Calculated properties

PET-OMat-S (machine-learned potential) gives FePt3Ni2 (P2/m) (-1.6% biaxial strain in the (001) plane) a cell volume per atom of 13.0 Å3/atom. GGA-PBEsol predicts that ordered In0.5Al0.5P0.5As0.5 (#25) has a cell volume per atom of 24.0 Å3/atom.